First-principles data

With DFT (r2SCAN), we obtain for F_{O}-Ti_{Hf} in monoclinic hafnium(IV) oxide (q = +1, 3-fold coordinated O site, host O–Hf bond lengths 2.04–2.14 Å) a Bader charge on a single O atom at 3.0 Å from the defect centre of -1.31 e, a Bader charge on a single O atom at 3.1 Å from the defect centre of -1.29 e, a Bader charge on a single Hf atom at 3.2 Å from the defect centre of 2.67 e, a Bader charge on a single O atom at 3.2 Å from the defect centre of -1.29 e, a net Bader charge of one oxygen atom located 3.3 Å from the center of the defect, for the lower-valued of 2 kinds of site there of -1.35 e and an O QTAIM charge (single atom, 3.3 Å from the defect centre, higher-valued of 2 site types there) of -1.29 e.
With transition-state theory on HSE06-D3(BJ)//r2SCAN+rVV10 with a ωB97M-V cluster correction, we obtain for the reaction Si-H* + B(OiPr)3 → Si-B(OiPr)2* + iPrOH (ligand exchange on a hydrogen-ended surface) on Si(100)-2×1 slab with the dangling bond of every dimer atom saturated by one H (A_cell = 1.18 nm²) (remark: not checked against measurements) a log10(k/s⁻¹) from the adsorbed state at 100 °C of -17.1, a log10(k/s⁻¹) from the adsorbed state at 200 °C of -10.7, a log10(k/s⁻¹) from the adsorbed state at 300 °C of -6.6 and a log10(k/s⁻¹) from the adsorbed state at 400 °C of -3.7.
Calculations on the gas-phase protolysis Ir(acac)3 + HI → Ir(acac)2I + Hacac (Hacac: acetylacetone (enol), acac: acetylacetonate) with PW6B95-D3(BJ)//ωB97X-D3(BJ) (remark: the same calculation in ωB97M-V missed its lab check on activation energies) yield an enthalpic barrier at 298 K from infinitely separated reactants along the singlet reaction path of 88.6 kJ/mol.
With r2SCAN on r2SCAN+rVV10 geometries, we obtain for a freestanding (100)-oriented HfO₂ thin film 6 cation layers thick, cut from the ferroelectric orthorhombic Pca2_1 phase (polar along c, 1×2 lateral cell, bare faces, Al–F co-doping (1 Al for Hf, 1 F for O) per 51 Å², at the first subsurface cation layer) (remark: not checked against measurements; includes a lasting rearrangement of the host) an energy of solution per Al ion, corundum and HF taken up, monoclinic HfO₂ and H₂O given off of -0.689 eV per Al and a vacuum-level step change ΔΔE_vac (doped minus undoped, dopant side minus opposite side) of 0.41 eV.
With DFT (LDA), we obtain for a perovskite BaTiO₃/BaSnO₃ (111) superlattice (1 and 1 cation planes in turn, stress-free, space group Fm-3m, pseudocubic axes a ≤ b ≤ c) (remark: not checked against measurements) a lattice constant a of 4.010 Å, a b lattice parameter of 4.010 Å, a unit-cell edge length c of 4.010 Å, a volume per formula unit of 64.49 Å^3 and a mean angle subtended at a shared anion by adjacent octahedral cations of 180.0 °.
Calculations on an O atom (bonded to 3 In; 3.23 Å from the defect) at an O vacancy holding one H (charge -1; as H on metal; the missing O was bonded to 3 In and 1 Ga; nearest metals Ga at 1.9 Å, In at 2.4 Å, In at 2.6 Å, In at 2.7 Å and In at 3.1 Å) in amorphous InGaO_x (In/Ga = 1/1) with DFT (r2SCAN) (remark: not checked against measurements; a learned potential made the glass; it may ionize in a larger cell; metals trap two of the electrons, and in HSE06 such forms are almost never as stable as charge +1; includes a lasting rearrangement of the glass; without the cell's charged background, about 0.2 eV higher per unit of positive charge; with the core hole its sign may differ) yield an initial-state O 1s core-level binding energy shift relative to the O average in the defect-free film of -0.38 eV and an initial-state O 1s core-level shift (CLS) from the same atom's binding energy in the pristine structure of 0.06 eV.
Calculations on the band of the Si-O stretch of OH bonded to Si (mixed with the motion of the slab's own bonds; 3 modes per cell) at the reacting site after the step O-H* + HfI4 → O-HfI3* + HI on alpha-cristobalite SiO₂ (101) surface carrying 4.9 × 10¹⁴ single silanols/cm² (1.6 nm² per periodic cell) with rev-vdW-DF2 (remark: such values missed their lab check in r2SCAN+rVV10; the product may have lower forms) yield a harmonic freq. (intensity-weighted avg.) of 944 1/cm.
With harmonic transition-state theory on RPBE//rev-vdW-DF2, we obtain for the reaction Ti(HCl)(NH2)CpCl* → Ti(NH2)CpCl* + HCl* on N/Ti-terminated TiN(100) (remark: close to its periodic image, so may depend on the cell's size; a reactant or product has no intact minimum) a base-10 logarithm of the forward reaction rate constant in s⁻¹ at 200 °C of 12.7, a base-10 logarithm of the forward reaction rate constant in s⁻¹ at 300 °C of 12.7 and a base-10 logarithm of the forward reaction rate constant in s⁻¹ at 400 °C of 12.8.
With r2SCAN+rVV10, we obtain for an unsupported 6-cation-layer ZrO₂ (1̄11) slab cleaved from the monoclinic P21/c phase (bare, 1 Sn_Zr per 44 Å² cell, dopants in the middle layers) (remark: not checked against measurements) an average ECN of Sn of 6.6, an average Sn bond length of 2.118 Å, a mean net atomic charge of Sn from Bader analysis of 2.58 e and an average change in the vectors between bonded atoms far from any dopant of 0.01 Å.
With DFT (LDA), we obtain for Be-Ti co-doped h-BN-like AlN (4.17% Be, 4.17% Ti of cation sites), constrained to be planar (relaxed lattice parameters and positions (zero stress), one Al₄₄Be₂Ti₂N₄₈ SQS, no configurational averaging) (remark: not checked against measurements) an a of 3.268 Å and a cell parameter c of 4.118 Å.
With LAK on r2SCAN geometries, we obtain for a Ga atom (bonded to 5 O; to 4 O without the defect; 3.58 Å from the defect) at an O vacancy (charge +2; the missing O was bonded to 3 Ga; nearest metals Ga at 2.0 Å, Ga at 2.1 Å, Ga at 2.7 Å, Ga at 2.9 Å and Ga at 3.3 Å) in amorphous GaZnO_x (Ga/Zn = 5/1) (remark: such values missed their lab check; a learned potential made the glass; includes a lasting rearrangement of the glass) a nuclear quadrupole coupling constant C_Q of ⁷¹Ga of -13.0 MHz.
Calculations on Al on Zn's site next to Al on Zn's site in ZnTe in F-43m (charge 0, Cs symmetry, local vibrational mode: the 2nd highest of 5) with DFT (r2SCAN) yield a kinetic energy distribution (KED) fraction for one of the two Al atoms in the defect of 0.89, a fraction of the mode's kinetic energy on a Te atom 2.66 Å from the defect's Al atom (larger fraction of 2 such atoms) of 0.05, a kinetic energy fraction of the mode localized on the smaller contributor of the 2 Te neighbors at 2.66 Å from the defect Al of 0.05 and an angle between ⟨110⟩ and the displacement of one of the two Al atoms in the defect of 0 °.
Calculations on C on Al's site next to Y on Al's site in α-Al2O3 in R-3c (charge +2, spin 1/2, about C1 symmetry, nucleus: C with 3 O at 1.29 to 1.30 Å, part of the defect, 2.99 Å from the atom with the most spin) with r2SCAN on HSE06 geometries (remark: in a test radical the isotropic part was over 25% off the all-electron value) yield a carbon-13 contact hyperfine coupling of -0.03 MHz and an axial component b of the carbon-13 hyperfine tensor (A∥ = a + 2b) of 0.54 MHz.
Calculations on monolayer ZrSe2 on a polar monolayer of α-In2Se3-type Al2Se3 (1×1 on 1×1 cells, the polar layer strained to fit, the polar layer's dipole away from ZrSe2, which lies on its sixfold side) with r2SCAN+rVV10 (remark: not checked against measurements) yield an interlayer adhesion energy of 16.76 meV Å⁻², an interlayer distance between facing atomic planes of 3.170 Å, a step in the planar-averaged electrostatic potential, upper vacuum minus lower of -1.964 V and a transferred electron density Δn from the polar layer to ZrSe₂ of 1.26 ×10¹² cm⁻².
Calculations on CH₂NH₂* dissociation into CH₂* and NH₂* on the Co/Si-terminated CoSi₂(110) surface with optB88-vdW//rev-vdW-DF2 (remark: not checked against measurements) yield a reaction energy relative to isolated adsorbed species, without coadsorbate interactions of -0.85 eV.
With r2SCAN-D4/SMD//B3LYP-D4, we obtain for the aqueous cleavage of the Zr-O bond of Zr(OSiH3)2(OH)-OSiH3 (a cluster model of a silicate of Zr) by acid hydrolysis with H3O⁺ (3 further explicit waters, etchant at 1 mol/L, hydrolysis) (remark: this method missed its lab check; includes the metal's uptake of water; the metal may hold too few waters; forms with a further bridge, which can be much lower, were left out) a free energy of the pre-reaction complex with respect to the isolated reactants at 25 °C of -44.1 kJ/mol, a relative Gibbs free energy of the Zr–O cleavage TS at 25 °C (separated reactants = 0) of 5.9 kJ/mol and a free energy of the product complex with respect to the isolated reactants at 25 °C of -14.0 kJ/mol.